DFT results

GGA-PBEsol run on SnGe3 (P-4m2), uniaxial [110] strain of -1% finished: mean transverse strain = 0.307 %
GGA-PBEsol run on SnSi2Ge3 (P3m1), uniaxial [1-100] strain of -0.5% finished: mean transverse strain = 0.100 %